Q: What does WC give for a (001)-oriented AlSiP₃ surface (space group Pnma, orthorhombic) (slab thickness = 9.1 Å) (remark: doubtful: it includes the strain energy of another functional's geometry)?
A: The E_surf is 0.83 J m-2.

Task: estimate the PET-OMAD-S (machine-learned potential) result for the (100) surface of SrCa2Zn2 (space group Cmmm) (8.8 Å film).
Answer: E_surf 0.53 J m-2